monoclinic HfZr₂NbZn₈ in Cm, neutral V_Zr (next to 1 Nb, 12 Zn and 3 Zr), 36-atom host supercell, chemical potentials taken from the elemental phases
functional: r2SCAN+SOC
remark: doubtful: it includes the strain energy of another functional's geometry
formation enthalpy: 1.9 eV

cubic UGa₃ in Pm3̄m, neutral Bᵢ, 32-atom supercell, U-rich conditions
functional: DFT-r2SCAN
remark: doubtful: it includes the strain energy of another functional's geometry
formation enthalpy: 1.6 eV

hexagonal Ti₂In in P6₃/mmc, neutral Oᵢ, 36-atom host supercell, chemical potentials taken from the elemental phases
functional: DFT-HSE06
remark: doubtful: it includes the strain energy of another functional's geometry
formation enthalpy: -4.3 eV

tetragonal Ta₄CrFe₃ in P4/mmm, neutral Cᵢ, 32-atom host supercell, chemical potentials taken from the elemental phases
functional: DFT-PBEsol
formation enthalpy: -0.5 eV

monoclinic YSc₃In₂N₆ in P2/m, neutral V_N (next to 4 In and 2 Sc), 24-atom host supercell, chemical potentials taken from the elemental phases
functional: DFT-HSE06
remark: doubtful: it includes the strain energy of another functional's geometry
formation enthalpy: 2.1 eV

tetragonal Co₂PtNi in P4/mmm, neutral Co_Ni, 32-atom host supercell, chemical potentials taken from the elemental phases
functional: DFT-r2SCAN
formation enthalpy: 0.2 eV

hexagonal NbPtGe in P6̄m2, neutral Pt_Ge, 36-atom host supercell, chemical potentials taken from the elemental phases
functional: PET-OMat-S (machine-learned potential)
formation enthalpy: -0.9 eV

Sc3ZnN in Imma, neutral N vacancy, 30-atom cell, from the pure elements
functional: DFT-HSE06
remark: doubtful: it includes the strain energy of another functional's geometry
formation enthalpy: 5.0 eV

tetragonal SrNbO₃, neutral Oᵢ, 30-atom host supercell, chemical potentials taken from the elemental phases
functional: DFT-r2SCAN
formation enthalpy: -2.7 eV

tetragonal Ba₂Pd₄AuSb₃ in P4̄m2, neutral V_Pd (site 2 of 3), 30-atom host supercell, chemical potentials taken from the elemental phases
functional: DFT-r2SCAN
formation enthalpy: 1.1 eV

trigonal SrLaCu₂As₂ in P3̄m1, neutral Sr_La, 24-atom host supercell, chemical potentials taken from the elemental phases
functional: PET-OMAD-S (machine-learned potential)
formation enthalpy: 0.3 eV

Y2Se3 in C2/m, neutral Y vacancy (site 2 of 3), 30-atom cell, Se-rich
functional: DFT-r2SCAN
formation enthalpy: 3.4 eV

rhombohedral KBa₂O₆I in R3̄, neutral K_Ba, 30-atom host supercell, chemical potentials taken from the elemental phases
functional: DFT-r2SCAN
formation enthalpy: 4.8 eV

monoclinic Fe₃PtNi₈ in P2/m, neutral Fe_Ni (site 5 of 5), 24-atom host supercell, chemical potentials taken from the elemental phases
functional: MACE-MPA-0 (machine-learned potential)
formation enthalpy: 0.2 eV

rhombohedral Y₈GaGe₃Te₄ in R3̄m, neutral V_Y (next to 3 Ge and 3 Te), 32-atom host supercell, chemical potentials taken from the elemental phases
functional: r2SCAN+SOC
remark: doubtful: it includes the strain energy of another functional's geometry
formation enthalpy: 5.0 eV

monoclinic SnSSe in C2, neutral Sn_Se, 36-atom host supercell, chemical potentials taken from the elemental phases
functional: PET-OMAD-S+D3(BJ) (machine-learned potential)
remark: doubtful: it relaxed to a cell whose proportions differ from the given one's by over 8%
formation enthalpy: 0.5 eV

orthorhombic Rb₂KOCl in Cmcm, neutral V_Rb, 30-atom host supercell, chemical potentials taken from the elemental phases
functional: SevenNet-0 (machine-learned potential)
formation enthalpy: 1.5 eV

triclinic MoSi₃C₄ in P1, neutral V_C (site 2 of 4), 32-atom host supercell, chemical potentials taken from the elemental phases
functional: DFT-r2SCAN
formation enthalpy: 1.6 eV

cubic Ti₆PdSn in Pm3̄, neutral Ti_Sn, 32-atom host supercell, chemical potentials taken from the elemental phases
functional: optB88-vdW
remark: doubtful: it includes the strain energy of another functional's geometry
formation enthalpy: 1.0 eV

tetragonal ordered Cd₀.₅Hg₀.₂₅Zn₀.₂₅S in I4̄, neutral Zn_Hg, 32-atom host supercell, chemical potentials taken from the elemental phases
functional: r2SCAN+D4
formation enthalpy: -1.4 eV

rhombohedral Ti₅Ru₂C₃ in R3̄m, neutral Ru_Ti (site 3 of 3), 40-atom host supercell, chemical potentials taken from the elemental phases
functional: DFT-PBEsol
formation enthalpy: 1.4 eV

monoclinic Nb₂Mo₃S₇Se₃ in Cm, neutral Nb_Mo (next to 3 S and 3 Se), 45-atom host supercell, chemical potentials taken from the elemental phases
functional: r2SCAN+D3(BJ)
formation enthalpy: -0.7 eV

tetragonal HfRhPtZn in I4̄m2, neutral V_Pt, 32-atom host supercell, chemical potentials taken from the elemental phases
functional: DFT-PBEsol
formation enthalpy: 3.1 eV

tetragonal Nb₂RhCo in P4/mmm, neutral V_Nb, 32-atom host supercell, chemical potentials taken from the elemental phases
functional: DFT (LDA)
remark: doubtful: it includes the strain energy of another functional's geometry
formation enthalpy: 2.6 eV